LuNi2Al3 (P6/mmm): theory against experiment

Lattice constant a: experiment: 9 Å (HoNi2.6Ga2.4 type) | calculated: DFT (PBE) 8.921 Å
Lattice constant c: experiment: 4.032 Å (HoNi2.6Ga2.4 type) | calculated: DFT (PBE) 4.052 Å